First-principles data

A neutral tellurium vacancy (VTe) in ScSbTe₃ (R3m) was studied in r²SCAN+rVV10, where its change of the net moment by a vacancy equals 0.00 μB.

NdCrB₄ (Pbam) (treated as non-magnetic) was studied in r²SCAN+rVV10, where its density equals 6.41 g/cm³.

Within r2SCAN meta-GGA, TaNb2C2 (Immm) is found to have a density of 9.94 g/cm³, an energy above competing phases of 42 meV/atom, a cohesive energy of 7.85 eV/atom and a states at Fermi level of 0.34 per eV per atom.

Within r²SCAN+D4, AlO(HNO3)13(XeF2)16(NO3)2(OH)·H2O (Cm) (remark: the magnetic order is undecided) is found to have a net moment of 0.02 μB/atom.

K2MgNiF6 (Fm-3m) was studied in r²SCAN+U, where its volume equals 12.8 Å³/atom.

A neutral oxygen vacancy (VO) in K₂(H₃PO₄)(SeO₄) (Pc) (at the O-rich extreme) was studied in HSE06 hybrid DFT, where its defect formation energy equals 0.89 eV.

SrMg₉Ga₃ (C2/m) was studied in RPBE, where its adsorption energy of H by RPBE equals -0.29 eV.

α-quartz-type GaAsO₄ (P3₁21) was studied in evGW0, where its calculated band gap equals 7.05 eV.

Within r2SCAN meta-GGA, the (100) surface of LaLuO3 (Pnma) is found to have a semilocal electron affinity of 0.88 eV and a semilocal ionisation energy of 5.62 eV.

double perovskite Ba₂MnMoO₆ (Fm-3m) was studied in r²SCAN (on a learned potential's structures, which DFT didn't relax again where its forces were small, with any size correction from that potential's own relaxations), where its migration barrier for O by vacancies along the easiest path equals 1.18 eV.

Ag₂CdSiSe₄ (I-42m) was studied in the study of doping limits (r²SCAN+rVV10, against HSE06's band edges), where its n-type doping limit below the conduction-band bottom equals 0.59 eV and its p-type doping limit above the valence-band top equals 0.19 eV.

Within r2SCAN meta-GGA, VFeSi (P-62m) is found to have an energy of the cheapest swap of two unlike atoms of 0.69 eV.